When a Sb-for-Sn substitution (site 2 of 3) in Sn3Ge4Si3 (Imm2) (site fraction 1/9) is calculated with r²SCAN, the substitution energy is 0.82 eV.